DFT results

DFT-r2SCAN predicts that BiZnCa₄ (P4mm, tetragonal) has an energy of formation of -0.48 eV per atom.
DFT (LDA) gives HfWSi₂ (Pmc2₁, orthorhombic) (remark: doubtful: it includes the strain energy of another functional's geometry) an energy of formation of -0.39 eV per atom.
MACE-MPA-0 (machine-learned potential) gives aluminum niobate (P-1, triclinic) an energy of formation of -2.85 eV per atom.
rSCAN predicts that AlIn₄As₅ (R3m, rhombohedral) (remark: doubtful: it includes the strain energy of another functional's geometry) has an energy of formation of -0.41 eV per atom.
PET-OMAD-S (machine-learned potential) gives PtPbSeTe (P4/mmm) an energy of formation of -0.07 eV per atom.
MACE-MPA-0 (machine-learned potential) gives Ti₃Zr₂N₅ (I4/mmm, tetragonal) an energy of formation of -1.70 eV per atom.
Measurements on ZrO2 (phase not stated) find a formation enthalpy of -1100 kJ/mol, or -3.8 eV/atom (298 K). optB88-vdW predicts that rutile-type zirconia (remark: doubtful: it includes the strain energy of another functional's geometry) has an energy of formation of -3.74 eV per atom.
DFT-PBEsol predicts that AlGaIn₄N₆ (Cm, monoclinic) has an energy of formation of -0.31 eV per atom.